Calculated properties

r²SCAN+rVV10 (on a learned potential's structures, which DFT didn't relax again where its forces were small, with any size correction from that potential's own relaxations) run on ScTiSb (P4/nmm, #129), ion: Ti, by: vacancy, directions: 1 finished: migration barrier for Ti by vacancies along the easiest path = 0.97 eV